Within r²SCAN, quadruple perovskite DyCu3Mn4O12 (remark: 4f moments left out) is found to have a net magnetic moment of 0.50 μB/atom.
CuZn2AlPo4 in I-42m was studied in r2SCAN+rVV10, where its density equals 7.17 g/cm³, its energy above competing phases equals 48 meV/atom and its cohesive energy equals 2.82 eV/atom.
Within r²SCAN, the barium iron sulfide BaFe4S7 in #8 is found to have a volume of 22.4 Å³/atom.
Within r2SCAN+D3, La3CeO4Cl4 in P4mm is found to have a volume of 19.2 Å³/atom.
U5N4S in #166 was studied in r²SCAN, where its volume equals 15.9 Å³/atom.
Within r²SCAN, the gadolinium gallium oxide Gd4Ga2O in #139 is found to have a density of 7.78 g/cm³, an energy above competing phases of 79 meV/atom, a cohesive energy of 4.74 eV/atom and a states at Fermi level of 0.49 per eV per atom.
RbBeAuS2 in Cmme was studied in HSEsol, where its net magnetic moment equals 0.00 μB/atom.
Within GGA-PBEsol, the sodium vanadium tungsten oxide NaVW2O8 in #3 is found to have a volume of 11.2 Å³/atom.
Within r2SCAN+U, NiGe(BO3)2 in #148 (remark: the magnetic order is undecided) is found to have a net magnetic moment of 0.20 μB/atom.
Within r²SCAN, the palladium vanadium telluride PdVTe in #119 is found to have a net magnetic moment of 0.00 μB/atom.
Within r²SCAN, V2NF in #14 is found to have a formation energy of -1.40 eV/atom.
the copper iron chromium oxide Cu3Fe2CrO6 in #12 was studied in r2SCAN+U, where its largest atomic moment equals 3.98 μB, its magnetisation equals 0.00 T and its lead of parallel spins over the best other order equals -19 meV per magnetic atom.